Relaxed structures from a DFT study of these cases:
- an N dangling bond (backed by two Si) with added F near the interface of Si3N4 on the polar faces of GaN
- an N dangling bond (backed by two Si) near the interface of Si3N4 on the polar faces of GaN

They can include metastable forms and reference structures, such as a clean host or a free molecule. Learned potentials proposed many of the starting structures, and made any amorphous part.

A periodic cell (Ga75H20N146Si50, charge +1, net moment 2 μB), relaxed in r2SCAN:
291
Lattice="11.4786 0 0 -0.4415 11.4701 0 -0.2932 -0.2245 23.9293" pbc="T T T"
H 7.244 10.305 0.014
N 10.163 1.231 0.439
N 0.033 6.637 0.539
N 9.18 4.41 0.683
N 6.987 1.971 0.787
N 3.838 2.721 0.836
N 0.753 3.582 0.836
N 6.128 4.989 0.758
N 2.173 8.863 0.806
N 10.534 9.643 0.759
N 4.3 11.094 0.776
N 3.059 5.782 0.85
N 8.3 7.362 0.916
N 5.263 8.084 0.884
N 1.679 0.465 1.012
N 7.417 10.406 1.003
Ga 8.725 2.513 1.249
Ga 10.125 7.838 1.338
Ga 9.224 10.977 1.316
Ga 6.542 0.279 1.447
Ga 0.32 1.763 1.393
Ga 5.702 3.189 1.408
Ga 10.94 4.898 1.419
Ga 4.752 6.267 1.411
Ga 1.783 7.026 1.359
Ga 0.822 10.108 1.386
Ga 3.468 0.935 1.485
Ga 2.582 4.099 1.464
Ga 7.841 5.569 1.455
Ga 3.925 9.338 1.491
Ga 6.996 8.618 1.555
N 0.358 1.746 3.337
N 8.798 2.51 3.263
N 10.967 4.841 3.336
N 1.692 7.103 3.34
N 10.108 7.859 3.299
N 0.818 10.146 3.332
N 9.221 10.945 3.29
N 6.533 0.204 3.396
N 3.47 0.954 3.406
N 5.654 3.266 3.364
N 2.57 4.011 3.401
N 7.875 5.557 3.373
N 4.814 6.324 3.376
N 3.91 9.372 3.405
N 7.002 8.619 3.456
Ga 1.683 0.462 4.016
Ga 10.079 1.24 4.001
Ga 7.013 2.003 3.966
Ga 3.905 2.754 4.037
Ga 0.805 3.53 4.007
Ga 9.208 4.275 3.984
Ga 6.103 5.039 4.021
Ga 3.026 5.819 3.985
Ga -0.052 6.613 4.015
Ga 8.351 7.342 4.016
Ga 2.129 8.867 4.022
Ga 10.523 9.654 3.976
Ga 7.454 10.431 4.01
Ga 5.232 8.086 4.059
Ga 4.353 11.156 4.065
N 7.01 1.992 5.929
N 9.215 4.278 5.929
N 3.022 5.813 5.941
N 10.535 9.656 5.928
N 1.688 0.463 5.963
N 10.096 1.229 5.953
N 3.903 2.747 5.976
N 0.81 3.515 5.95
N 6.115 5.038 5.957
N -0.065 6.59 5.955
N 8.346 7.351 5.952
N 5.227 8.103 5.986
N 2.127 8.887 5.962
N 7.458 10.42 5.955
N 4.342 11.167 5.998
Ga 6.563 0.214 6.606
Ga 3.448 0.972 6.635
Ga 0.379 1.739 6.636
Ga 8.765 2.498 6.594
Ga 5.677 3.25 6.596
Ga 2.579 4.032 6.603
Ga 10.978 4.797 6.591
Ga 7.886 5.559 6.566
Ga 4.785 6.306 6.603
Ga 1.711 7.092 6.596
Ga 10.105 7.884 6.604
Ga 7.006 8.629 6.58
Ga 3.895 9.376 6.616
Ga 0.809 10.157 6.637
Ga 9.218 10.917 6.618
N 8.765 2.496 8.542
N 5.67 3.239 8.541
N 10.993 4.797 8.534
N 7.883 5.568 8.498
N 4.792 6.293 8.543
N 1.718 7.094 8.532
N 10.113 7.91 8.548
N 7 8.63 8.518
N 3.893 9.36 8.549
N 6.548 0.196 8.559
N 3.443 0.97 8.583
N 0.393 1.733 8.598
N 2.583 4.024 8.551
N 0.819 10.158 8.601
N 9.22 10.916 8.573
Ga 9.209 4.304 9.131
Ga -0.053 6.603 9.143
Ga 8.338 7.357 9.124
Ga 5.237 8.086 9.144
Ga 10.096 1.232 9.216
Ga 6.996 1.98 9.191
Ga 3.901 2.755 9.22
Ga 0.837 3.524 9.239
Ga 6.132 5.02 9.159
Ga 3.016 5.805 9.2
Ga 2.136 8.863 9.23
Ga 7.447 10.399 9.192
Ga 4.319 11.144 9.182
Ga 1.704 0.453 9.308
Ga 10.547 9.682 9.295
N 8.349 7.376 11.036
N 9.203 4.338 11.051
N 6.146 4.984 11.105
N 3.011 5.804 11.141
N -0.058 6.632 11.06
N 5.249 8.048 11.077
N 4.276 11.093 11.114
N 10.083 1.246 11.158
N 6.995 1.956 11.153
N 3.901 2.757 11.171
N 0.837 3.544 11.212
N 2.148 8.833 11.181
N 7.436 10.393 11.155
N 1.713 0.442 11.298
N 10.557 9.74 11.323
Ga 6.48 0.15 11.714
Ga 8.775 2.562 11.698
Ga 10.966 4.862 11.657
Ga 7.877 5.619 11.716
Ga 4.802 6.249 11.703
Ga 10.096 7.893 11.737
Ga 7.003 8.585 11.706
Ga 5.674 3.217 11.778
Ga 1.678 7.048 11.816
Ga 3.935 9.28 11.757
Ga 3.498 0.968 11.869
Ga 0.361 1.753 11.906
Ga 2.603 4.053 11.913
Ga 9.131 11.001 11.876
Ga 0.931 10.104 12.016
N 6.102 -0.037 13.541
H 3.825 1.131 13.456
H 0.271 1.79 13.454
N 8.911 2.941 13.548
N 10.804 5.151 13.599
N 8.086 5.762 13.631
N 5.006 6.087 13.599
N 10.007 7.787 13.631
N 6.986 8.265 13.594
N 1.406 7.106 13.738
N 4.06 8.665 13.746
N 2.949 4.241 13.79
N 9.022 -0.021 13.93
N 5.583 3.124 13.858
H -0.022 4.461 14.006
N 1.574 9.8 13.955
H 6.555 3.367 14.085
Si 9.143 4.551 14.086
Si 8.405 7.402 14.148
H 4.265 9.602 14.129
Si 5.496 7.592 14.194
Si 4.557 4.629 14.35
Si -0.21 6.8 14.267
Si 2.384 8.317 14.477
H 9.324 10.96 14.483
Si 5.576 1.301 14.555
Si 6.955 11.152 14.616
Si 8.817 1.699 14.699
Si 2.188 3.834 15.248
Si 0.903 10.593 15.241
N 7.24 1.349 15.272
N 0.551 3.414 15.313
N 1.537 0.804 15.488
N 10.678 10.652 15.657
N 3.394 2.704 15.844
N 9.172 4.314 15.758
N 4.654 0.422 15.903
N 10.081 1.824 15.897
N 5.691 7.625 15.907
N 8.47 7.843 15.854
N 6.59 10.151 15.927
N -0.39 6.763 16.016
N 4.706 4.813 16.084
Si -0.085 0.822 16.245
Si 10.567 3.442 16.209
N 2.796 8.019 16.171
Si 3.032 1.147 16.283
H 9.009 5.114 16.355
N 1.942 5.225 16.376
Si 7.037 8.565 16.439
Si 9.807 7.571 16.892
Si 4.371 7.902 16.9
N 1.29 10.028 16.889
Si 5.27 10.838 16.913
Si 4.547 3.323 16.98
H 6.417 2.029 17.054
Si 0.49 5.722 17.147
Si 3.438 5.366 17.192
Si -0.37 10.204 17.278
N 4.246 9.552 17.531
N 11.035 4.206 17.644
Si 2.506 9.153 17.593
N 5.701 2.338 17.72
H 6.8 6.033 17.849
N 2.593 1.329 17.93
N 10.311 8.911 17.926
N -0.15 0.322 17.983
N 9.389 6.433 18.092
N 4.052 6.67 18.099
N 6.854 0.097 18.172
N 3.493 3.977 18.194
N 7.087 8.746 18.153
H 2.025 0.595 18.327
N 0.605 6.721 18.586
H 8.725 2.129 18.663
Si 7.923 5.984 18.798
Si 2.667 2.71 18.934
Si 7.374 10.339 18.874
Si 5.924 1.254 19.147
N 9.624 2.192 19.135
Si 10.043 3.874 19.075
N 8.346 4.419 19.347
N 2.105 8.832 19.331
Si 10.355 0.671 19.397
Si 10.564 6.497 19.368
N 8.981 10.656 19.496
Si 10.115 9.282 19.629
Si 6.5 8.109 19.717
Si 4.271 6.26 19.819
Si 1.604 7.25 19.933
N 4.979 -0.078 19.957
N 1.297 3.01 19.981
N 3.793 2.29 20.137
N 10.922 4.967 20.093
N 5.422 4.888 20.172
N 2.561 5.841 20.275
N 7.497 6.851 20.257
N 9.904 7.76 20.315
N 4.891 7.908 20.268
N 6.641 9.739 20.317
N 6.392 2.46 20.371
Si 7.104 4.029 20.438
N 2.138 0.301 20.513
Si 1.125 4.644 20.61
N -0.028 9.874 20.593
Si 1.716 10.044 20.574
Si 3.771 0.726 20.793
Si 4.888 3.353 20.751
Si 4.783 9.72 20.797
Si 1.119 1.576 21.049
N 10.98 0.921 21.13
H -0.392 10.689 21.102
Si 8.699 7.368 21.466
H 0.16 8.214 21.517
N 0.708 7.355 21.564
N 3.137 9.862 21.678
Si 7.265 10.083 21.912
N 8.358 0.279 22.148
N 7.354 4.296 22.177
N 0.781 4.81 22.326
N 8.219 8.744 22.326
N 4.509 3.629 22.414
N 9.548 6.02 22.365
N 5.534 10.131 22.407
H 7.553 0.821 22.485
N 4.062 0.923 22.479
Si 9.793 1.256 22.475
N 10.109 3.028 22.519
N 1.644 2.239 22.575
H 5.479 6.12 22.558
Si -0.16 6.226 22.641
Si 8.959 4.397 22.834
Si 5.778 4.724 22.936
Si 4.058 10.813 22.948
Si 3.432 2.399 23.041
Si 0.361 3.341 23.039
H 1.943 8.619 23.713
H 10.145 9.387 23.668
H 7.95 7.295 23.834
H 5.01 7.914 23.794

A periodic cell (Ga75H20N146Si50, net moment 1 μB), relaxed in HSE06:
291
Lattice="11.4786 0 0 -0.4415 11.4701 0 -0.2932 -0.2245 23.9293" pbc="T T T"
H 7.243 10.289 0.023
N 10.162 1.234 0.44
N 0.03 6.63 0.54
N 9.184 4.407 0.683
N 6.994 1.964 0.818
N 3.839 2.714 0.837
N 0.764 3.567 0.832
N 6.131 4.98 0.764
N 2.166 8.856 0.838
N 10.538 9.635 0.791
N 4.303 11.089 0.774
N 1.686 0.431 0.861
N 3.056 5.775 0.888
N 8.305 7.356 0.93
N 5.265 8.077 0.902
N 7.417 10.4 1.009
Ga 8.741 2.499 1.248
Ga 9.23 10.972 1.315
Ga 6.53 0.268 1.448
Ga 0.403 1.681 1.357
Ga 5.691 3.172 1.409
Ga 10.952 4.875 1.413
Ga 4.753 6.259 1.42
Ga 1.78 7.028 1.369
Ga 10.134 7.838 1.351
Ga 0.84 10.181 1.394
Ga 3.376 0.901 1.452
Ga 2.582 4.081 1.468
Ga 7.845 5.559 1.458
Ga 3.916 9.338 1.493
Ga 6.999 8.612 1.565
N 0.353 1.738 3.337
N 8.796 2.5 3.27
N 10.966 4.827 3.336
N 10.104 7.84 3.315
N 9.218 10.933 3.298
N 6.531 0.189 3.402
N 3.475 0.942 3.405
N 5.651 3.256 3.372
N 2.568 3.995 3.411
N 7.873 5.544 3.38
N 4.814 6.311 3.391
N 1.689 7.084 3.356
N 3.908 9.359 3.414
N 0.812 10.117 3.367
N 7.001 8.606 3.468
Ga 1.68 0.446 3.983
Ga 10.089 1.231 3.99
Ga 7.011 1.99 3.955
Ga 3.899 2.728 4.03
Ga 0.8 3.504 3.998
Ga 9.21 4.262 3.981
Ga 6.101 5.023 4.023
Ga 3.022 5.8 3.982
Ga -0.054 6.595 4.018
Ga 8.35 7.328 4.019
Ga 2.12 8.855 4.024
Ga 10.527 9.641 3.977
Ga 7.455 10.422 4.009
Ga 5.227 8.077 4.061
Ga 4.342 11.151 4.057
N 7.004 1.977 5.93
N 9.211 4.265 5.933
N 10.524 9.636 5.938
N 1.684 0.446 5.959
N 10.089 1.212 5.954
N 3.898 2.731 5.983
N 0.806 3.5 5.955
N 6.112 5.022 5.966
N 3.018 5.793 5.951
N -0.069 6.571 5.966
N 8.34 7.333 5.961
N 5.223 8.084 5.996
N 2.127 8.863 5.974
N 7.451 10.403 5.961
N 4.339 11.148 6.002
Ga 6.557 0.198 6.598
Ga 3.441 0.952 6.622
Ga 0.375 1.719 6.621
Ga 8.76 2.481 6.584
Ga 5.671 3.232 6.592
Ga 2.572 4.012 6.601
Ga 10.976 4.777 6.591
Ga 7.881 5.541 6.566
Ga 4.779 6.288 6.602
Ga 1.709 7.072 6.597
Ga 10.1 7.867 6.603
Ga 7.001 8.614 6.579
Ga 3.891 9.359 6.614
Ga 0.804 10.14 6.62
Ga 9.213 10.901 6.611
N 8.755 2.482 8.536
N 5.663 3.223 8.547
N 10.987 4.774 8.543
N 7.874 5.55 8.504
N 1.714 7.069 8.543
N 6.991 8.612 8.525
N 6.544 0.179 8.561
N 3.441 0.948 8.579
N 0.383 1.711 8.591
N 2.572 4.001 8.565
N 4.781 6.272 8.555
N 10.105 7.888 8.553
N 3.888 9.34 8.555
N 0.811 10.132 8.591
N 9.211 10.894 8.572
Ga 9.201 4.284 9.129
Ga -0.06 6.581 9.144
Ga 8.331 7.339 9.123
Ga 5.23 8.066 9.143
Ga 10.084 1.213 9.2
Ga 6.992 1.963 9.184
Ga 3.894 2.73 9.209
Ga 0.822 3.493 9.24
Ga 6.125 5.003 9.16
Ga 3.008 5.781 9.204
Ga 2.127 8.843 9.221
Ga 7.441 10.383 9.19
Ga 4.316 11.124 9.177
Ga 1.697 0.427 9.286
Ga 10.54 9.663 9.287
N 9.194 4.322 11.05
N 8.339 7.359 11.037
N 10.058 1.228 11.136
N 6.137 4.969 11.118
N -0.065 6.61 11.063
N 5.239 8.022 11.084
N 4.279 11.068 11.114
N 6.986 1.945 11.151
N 3.896 2.73 11.177
N 0.823 3.502 11.236
N 3.001 5.772 11.17
N 2.139 8.808 11.18
N 7.427 10.376 11.16
N 1.708 0.405 11.259
N 10.545 9.721 11.318
Ga 6.476 0.14 11.712
Ga 8.771 2.547 11.702
Ga 10.954 4.84 11.671
Ga 7.876 5.605 11.72
Ga 4.798 6.23 11.714
Ga 10.086 7.875 11.737
Ga 6.995 8.569 11.704
Ga 3.923 9.259 11.747
Ga 5.669 3.2 11.762
Ga 1.661 7.034 11.82
Ga 3.478 0.925 11.86
Ga 0.342 1.688 11.903
Ga 2.595 4.005 11.869
Ga 9.126 10.99 11.873
Ga 0.918 10.085 12.004
H 3.72 1.091 13.435
H 0.214 1.532 13.434
N 6.127 0.012 13.549
N 8.896 2.946 13.547
N 10.779 5.159 13.584
N 8.058 5.758 13.637
N 4.976 6.085 13.626
N 9.995 7.781 13.631
N 6.973 8.256 13.592
N 4.047 8.659 13.741
N 1.411 7.07 13.751
N 9.037 -0.007 13.935
N 5.594 3.122 13.889
N 2.989 4.247 13.857
H -0.067 4.434 14.047
N 1.547 9.773 13.954
H 6.581 3.359 14.06
Si 9.14 4.56 14.085
H 4.245 9.593 14.127
Si 8.396 7.395 14.153
Si 5.485 7.606 14.202
Si -0.23 6.778 14.266
Si 4.64 4.632 14.43
Si 2.371 8.31 14.488
H 9.342 10.98 14.489
Si 5.655 1.329 14.589
Si 6.982 11.175 14.621
Si 8.858 1.722 14.724
N 0.503 3.499 15.158
Si 0.901 10.593 15.241
N 7.278 1.362 15.3
Si 2.052 3.943 15.352
N 1.553 0.799 15.472
N 9.187 4.313 15.748
N 10.682 10.678 15.653
N 3.341 2.807 15.806
N 4.668 0.505 15.884
N 10.086 1.843 15.932
N 5.689 7.653 15.908
N 8.466 7.854 15.854
N 6.588 10.173 15.923
N -0.392 6.771 16.013
Si 10.642 3.481 16.145
N 4.771 4.837 16.134
Si -0.072 0.85 16.231
Si 3.03 1.209 16.228
N 2.811 8.051 16.175
H 9.011 5.095 16.361
N 1.994 5.314 16.442
Si 7.039 8.588 16.439
Si 9.811 7.582 16.892
Si 4.38 7.951 16.909
N 1.278 10.03 16.882
Si 5.279 10.883 16.912
Si 4.547 3.347 16.992
H 6.422 2.053 17.069
Si 3.483 5.412 17.233
Si 0.485 5.734 17.158
Si -0.376 10.229 17.276
N 4.239 9.605 17.51
N 11.044 4.222 17.629
Si 2.502 9.179 17.589
N 5.686 2.347 17.715
N 2.601 1.395 17.88
H 6.808 6.064 17.85
N 10.302 8.932 17.915
N -0.127 0.343 17.979
N 9.396 6.45 18.095
N 4.099 6.719 18.116
N 6.846 0.128 18.17
H 2.004 0.663 18.24
N 3.512 4.001 18.198
N 7.08 8.777 18.151
H 8.785 2.145 18.59
N 0.597 6.754 18.587
Si 7.93 6.005 18.801
Si 2.681 2.733 18.938
Si 7.375 10.371 18.872
N 9.642 2.216 19.131
Si 10.059 3.899 19.054
Si 5.906 1.281 19.157
N 8.355 4.441 19.345
N 2.116 8.854 19.323
Si 10.377 0.7 19.397
Si 10.566 6.519 19.377
N 8.989 10.685 19.478
Si 10.116 9.307 19.617
Si 6.509 8.138 19.72
Si 4.286 6.298 19.839
Si 1.6 7.274 19.926
N 4.987 -0.063 19.953
N 1.315 3.041 19.965
N 3.83 2.29 20.108
N 10.929 4.986 20.087
N 5.427 4.913 20.184
N 2.57 5.874 20.261
N 7.5 6.872 20.253
N 9.899 7.789 20.314
N 4.904 7.943 20.281
N 6.651 9.768 20.314
N 6.4 2.49 20.36
Si 7.115 4.053 20.439
N 2.147 0.331 20.483
Si 1.127 4.668 20.609
N -0.019 9.9 20.569
Si 1.723 10.074 20.559
Si 3.778 0.732 20.797
Si 4.899 3.369 20.755
Si 4.79 9.751 20.8
Si 1.137 1.608 21.044
N 10.998 0.946 21.126
H -0.379 10.711 21.084
N 0.698 7.369 21.547
Si 8.697 7.386 21.467
H 0.151 8.227 21.495
N 3.143 9.901 21.658
Si 7.269 10.102 21.913
N 8.376 0.287 22.147
N 7.365 4.306 22.177
N 0.781 4.834 22.322
N 8.203 8.752 22.325
N 4.517 3.633 22.413
N 9.546 6.035 22.361
N 5.535 10.157 22.398
H 7.573 0.833 22.476
N 4.074 0.941 22.472
Si 9.814 1.263 22.494
N 1.678 2.304 22.533
N 10.125 3.038 22.523
H 5.488 6.118 22.57
Si -0.165 6.238 22.639
Si 8.972 4.402 22.837
Si 5.786 4.72 22.941
Si 3.427 2.406 23.044
Si 0.383 3.356 23.038
Si 4.055 10.832 22.952
H 1.926 8.632 23.748
H 10.174 9.393 23.702
H 5.013 7.903 23.814
H 7.961 7.287 23.851

A periodic cell (Ga75H20N146Si50, charge -1), relaxed in HSE06:
291
Lattice="11.4786 0 0 -0.4415 11.4701 0 -0.2932 -0.2245 23.9293" pbc="T T T"
H 7.243 10.304 0.021
N 10.161 1.235 0.442
N 0.029 6.632 0.538
N 9.183 4.409 0.682
N 6.993 1.967 0.819
N 3.837 2.716 0.835
N 0.762 3.569 0.831
N 6.131 4.983 0.762
N 2.165 8.859 0.836
N 10.537 9.638 0.79
N 4.303 11.089 0.774
N 1.684 0.433 0.861
N 3.055 5.779 0.887
N 8.304 7.36 0.927
N 5.264 8.08 0.899
N 7.416 10.404 1.009
Ga 8.741 2.501 1.248
Ga 10.134 7.84 1.35
Ga 9.23 10.976 1.316
Ga 6.528 0.271 1.448
Ga 3.376 0.904 1.45
Ga 0.401 1.684 1.356
Ga 5.689 3.176 1.406
Ga 10.951 4.878 1.411
Ga 4.753 6.262 1.417
Ga 1.777 7.031 1.366
Ga 0.838 10.184 1.394
Ga 2.581 4.083 1.464
Ga 7.845 5.563 1.456
Ga 3.915 9.34 1.492
Ga 6.999 8.617 1.561
N 0.352 1.742 3.336
N 8.796 2.505 3.269
N 10.965 4.833 3.334
N 10.104 7.846 3.313
N 9.217 10.938 3.298
N 6.531 0.194 3.402
N 3.474 0.947 3.402
N 5.651 3.261 3.368
N 2.567 4 3.407
N 7.873 5.55 3.377
N 4.814 6.317 3.387
N 1.688 7.09 3.353
N 3.907 9.364 3.412
N 0.811 10.122 3.366
N 7.001 8.612 3.464
Ga 1.68 0.452 3.986
Ga 10.089 1.237 3.993
Ga 7.01 1.996 3.956
Ga 3.899 2.733 4.029
Ga 0.8 3.509 3.998
Ga 9.21 4.267 3.982
Ga 6.101 5.029 4.022
Ga 3.021 5.805 3.981
Ga -0.055 6.6 4.019
Ga 8.349 7.333 4.02
Ga 2.119 8.86 4.025
Ga 10.527 9.646 3.98
Ga 7.454 10.427 4.01
Ga 5.227 8.083 4.06
Ga 4.341 11.157 4.059
N 7.004 1.984 5.928
N 9.212 4.272 5.931
N 3.018 5.801 5.946
N 10.524 9.644 5.938
N 1.684 0.454 5.958
N 10.089 1.22 5.954
N 3.898 2.739 5.977
N 0.805 3.507 5.951
N 6.112 5.029 5.962
N -0.07 6.579 5.963
N 8.34 7.341 5.959
N 5.224 8.092 5.992
N 2.127 8.871 5.972
N 7.451 10.411 5.96
N 4.339 11.156 6
Ga 6.557 0.206 6.603
Ga 3.442 0.962 6.627
Ga 0.376 1.728 6.627
Ga 8.76 2.489 6.589
Ga 5.67 3.24 6.595
Ga 2.572 4.02 6.604
Ga 10.977 4.784 6.596
Ga 7.881 5.548 6.569
Ga 4.78 6.295 6.604
Ga 1.709 7.08 6.599
Ga 10.1 7.874 6.608
Ga 7.001 8.621 6.583
Ga 3.891 9.367 6.617
Ga 0.805 10.148 6.625
Ga 9.213 10.908 6.617
N 8.755 2.491 8.537
N 5.662 3.232 8.543
N 10.989 4.782 8.542
N 7.876 5.559 8.502
N 4.784 6.282 8.547
N 1.712 7.081 8.537
N 6.993 8.622 8.524
N 6.544 0.189 8.561
N 3.441 0.96 8.578
N 0.384 1.722 8.592
N 2.572 4.012 8.557
N 10.106 7.897 8.554
N 3.888 9.35 8.553
N 0.811 10.142 8.592
N 9.211 10.904 8.573
Ga 9.203 4.294 9.136
Ga -0.058 6.59 9.149
Ga 8.331 7.348 9.129
Ga 5.23 8.074 9.149
Ga 10.084 1.224 9.207
Ga 6.989 1.975 9.194
Ga 3.891 2.746 9.226
Ga 6.124 5.011 9.166
Ga 3.008 5.791 9.209
Ga 2.128 8.852 9.228
Ga 7.44 10.393 9.198
Ga 4.314 11.135 9.184
Ga 1.699 0.438 9.293
Ga 0.83 3.504 9.257
Ga 10.541 9.673 9.296
N 8.34 7.368 11.039
N 10.058 1.238 11.137
N 9.196 4.331 11.052
N 6.137 4.975 11.112
N 3.001 5.792 11.149
N -0.064 6.619 11.063
N 5.242 8.035 11.081
N 4.276 11.081 11.115
N 6.984 1.956 11.153
N 3.889 2.75 11.174
N 0.826 3.514 11.236
N 2.14 8.822 11.18
N 7.425 10.387 11.164
N 1.71 0.418 11.259
N 10.546 9.732 11.322
Ga 6.471 0.153 11.722
Ga 8.769 2.556 11.707
Ga 10.961 4.846 11.68
Ga 7.871 5.611 11.725
Ga 4.791 6.237 11.72
Ga 10.09 7.882 11.743
Ga 6.995 8.577 11.711
Ga 5.658 3.208 11.786
Ga 1.669 7.039 11.825
Ga 3.926 9.27 11.754
Ga 3.478 0.954 11.866
Ga 0.346 1.705 11.907
Ga 9.123 11.003 11.883
Ga 2.591 4.041 11.952
Ga 0.925 10.099 12.013
H 3.724 1.095 13.442
H 0.215 1.518 13.434
N 8.909 2.949 13.548
N 6.109 0.015 13.555
N 10.795 5.162 13.591
N 8.075 5.763 13.634
N 5.011 6.082 13.612
N 9.996 7.79 13.634
N 6.979 8.263 13.596
N 1.392 7.119 13.741
N 4.053 8.664 13.74
N 2.938 4.28 13.813
N 9.023 0 13.938
N 5.57 3.121 13.873
N 1.565 9.805 13.954
H 6.539 3.381 14.089
H -0.05 4.434 14.063
Si 9.153 4.563 14.086
H 4.258 9.596 14.129
Si 8.399 7.398 14.152
Si 5.492 7.591 14.197
Si -0.224 6.787 14.266
Si 4.53 4.632 14.378
Si 2.373 8.326 14.481
H 9.326 10.988 14.493
Si 5.616 1.341 14.592
Si 6.965 11.189 14.626
Si 8.843 1.732 14.732
N 0.51 3.465 15.158
Si 0.904 10.602 15.246
N 7.258 1.374 15.298
Si 2.092 3.893 15.261
N 1.551 0.799 15.499
N 9.196 4.308 15.745
N 10.68 10.676 15.652
N 3.362 2.757 15.845
N 4.664 0.471 15.902
N 10.068 1.834 15.945
N 5.69 7.651 15.906
N 8.467 7.853 15.855
N 6.59 10.175 15.926
N -0.394 6.766 16.014
Si 10.654 3.468 16.137
N 4.73 4.831 16.103
Si -0.076 0.854 16.232
N 2.81 8.056 16.168
Si 3.029 1.195 16.272
H 9.024 5.087 16.363
N 1.979 5.277 16.418
Si 7.038 8.587 16.433
Si 9.813 7.576 16.889
Si 4.377 7.935 16.904
N 1.274 10.022 16.886
Si 5.272 10.869 16.913
Si 4.53 3.339 16.979
H 6.407 2.044 17.063
Si 0.494 5.71 17.141
Si 3.46 5.392 17.206
Si -0.379 10.226 17.273
N 4.243 9.585 17.526
N 11.036 4.211 17.629
Si 2.504 9.171 17.585
N 5.684 2.349 17.719
N 2.599 1.357 17.926
H 6.8 6.058 17.853
N 10.301 8.927 17.915
N -0.138 0.335 17.984
N 9.39 6.445 18.093
N 4.08 6.703 18.104
N 7.082 8.772 18.149
N 6.848 0.12 18.173
N 3.516 4.004 18.216
H 2.016 0.63 18.311
H 8.803 2.134 18.554
N 0.597 6.739 18.581
Si 7.927 6 18.798
Si 2.677 2.732 18.934
Si 7.375 10.364 18.871
Si 10.057 3.891 19.05
Si 5.911 1.28 19.146
N 9.632 2.208 19.139
N 8.35 4.436 19.345
N 2.111 8.848 19.326
Si 10.372 0.693 19.397
Si 10.566 6.51 19.366
N 8.985 10.676 19.488
Si 10.116 9.3 19.615
Si 6.503 8.131 19.712
Si 4.275 6.285 19.819
Si 1.597 7.265 19.918
N 4.985 -0.06 19.956
N 1.303 3.035 19.965
N 3.803 2.299 20.136
N 10.921 4.981 20.089
N 5.426 4.912 20.191
N 2.563 5.868 20.268
N 7.497 6.869 20.252
N 9.901 7.78 20.31
N 4.898 7.934 20.271
N 6.646 9.759 20.313
N 6.39 2.486 20.364
Si 7.107 4.049 20.435
N 2.143 0.32 20.507
Si 1.121 4.663 20.603
N -0.023 9.893 20.575
Si 1.721 10.064 20.564
Si 3.775 0.735 20.798
Si 4.891 3.37 20.754
Si 4.787 9.745 20.794
Si 1.135 1.606 21.044
N 10.994 0.942 21.13
H -0.382 10.705 21.088
N 0.696 7.367 21.549
Si 8.696 7.382 21.46
H 0.147 8.224 21.494
N 3.145 9.889 21.663
Si 7.267 10.095 21.909
N 8.374 0.281 22.15
N 7.364 4.302 22.176
N 0.776 4.832 22.32
N 8.205 8.748 22.323
N 4.519 3.633 22.418
N 9.543 6.033 22.363
N 5.536 10.15 22.398
H 7.57 0.827 22.475
N 4.075 0.937 22.477
Si 9.812 1.261 22.489
N 1.675 2.303 22.536
N 10.122 3.036 22.525
H 5.491 6.121 22.572
Si -0.168 6.237 22.633
Si 8.97 4.401 22.833
Si 5.787 4.721 22.936
Si 4.055 10.827 22.949
Si 3.427 2.406 23.04
Si 0.381 3.355 23.036
H 1.925 8.636 23.746
H 10.172 9.396 23.701
H 7.964 7.292 23.847
H 5.012 7.908 23.811
